α-cristobalite SiO$_{2}$(101) surface with 4.9 single silanol groups per nm², band of the rock of CH3 bonded to N (mixed with the antisymmetric N-C stretch of CH3 bonded to N; bend of OH bonded to Si; the 3rd highest in wavenumber of 3 such; one mode per cell) at the reacting site before the step O-Mo(NMe2)3* → O-MoH(NMe2)2* + MeN=CH2 (earlier: Mo(NMe2)4 binds at O-H and loses NMe2 as HNMe2), cell area 1.6 nm² by r2SCAN+rVV10 (remark: such values missed their lab check in r2SCAN+rVV10) -> harmonic frequency 1028 cm^-1